Simulation summary

Q: What does r²SCAN give for Al substituting for Zn (site 4 of 4) in Mg2Zn4SSe5 in P3m1 (25% Al)?
A: The cell length a is 4.115 Å, the cell length c is 19.55 Å, the average distance from the dopant site to its 4 nearest neighbors is 2.459 Å and the lattice volume change on a per-atom basis is 2.419 %.

Task: estimate the r²SCAN result for a Re substitutional on Ge in GeS2 (germanium disulfide) in I-42d, no. 122 (1 in 10).
Answer: total magnetization of the cell 1 μ_B and maximum spin magnetic moment on a single atom 0.647 μ_B

Task: estimate the r²SCAN result for the CuGaSe3Zn (010) surface in Cm, no. 8 (4.0 Å film).
Answer: CBM depth below vacuum 3.43 eV

Q: What does HSE06 give for Ge substituting for Si in BeHfSi in P63/mmc (1 in 24)?
A: The computed energy separation between the highest filled and lowest empty states is 0.000 eV.

Task: estimate the PBEsol result for the In3Ir (110) surface in Pnma, no. 62 (11.1 Å film).
Answer: D(E) averaged from about 0.2 eV below to about 0.2 eV above E_F 0.414 states/eV per atom

Task: estimate the HSE06 result for a neutral Ti vacancy (site 1 of 3) in Al8TaTi3 in Amm2, no. 38 (36-atom cell, from the pure elements) (remark: doubtful: it includes the strain energy of another functional's geometry).
Answer: energy of formation 2.05 eV

Task: estimate the PBEsol result for Hg4Mg4SSeTe6 in Cm, no. 8.
Answer: energy relative to the composition-weighted average of Mg2Hg2STe3 and Mg2Hg2SeTe3 in their P3m1 forms -0.214 meV per atom

Q: What does HSE06 give for the (100) surface of CuAuSn in I4/mmm (4.1 Å film)?
A: The computed E_gap is 0.00 eV.

Q: What does AM05 give for the F8SiZn2 (100) surface in C2/m, no. 12 (8.7 Å film)?
A: The CBM depth below vacuum is 3.76 eV.

Q: What does PBEsol give for AsP3Pt2Rb8 in Cm, no. 8?
A: The volume is 37.2 A^3/atom.

Task: estimate the r²SCAN result for W3Pd in Pm-3n.
Answer: formation energy per atom 0.24 eV/atom

Q: What does rVV10 give for the neutral In self-interstitial in ordered InSe0.75S0.25 in Imm2, no. 44 (32-atom cell, from the pure elements) (remark: doubtful: the cells may differ in a second way, such as a distortion that only some of them made, so their differences needn't come from the stated change)?
A: The energy of formation is 1.48 eV.

Q: What does r²SCAN+D3(BJ)-ATM give for an In substitutional on Ga (site 3 of 7) in AlGa7Se6Te2 in P3m1, no. 156 (1 in 28)?
A: The substitution energy is 0.10 eV.

Task: estimate the HSEsol result for a (010) film of LaCo2Zn5 (about 7 Å thick (on the ordered crystal's own axes), with Cd for the outermost Zn).
Answer: computed E_gap 0.00 eV

Q: What does OFR2 give for Ru substituting for Ir (site 1 of 2) in Sc4Ir3Ni in I4/mmm (1 in 12)?
A: The D(E) averaged from about 0.4 eV below to about 0.4 eV above E_F is 0.423 states/eV per atom.

Task: estimate the PBEsol result for the Cu2S4SiSr (100) surface in I-42m, no. 121 (15.3 Å film).
Answer: IP 4.79 eV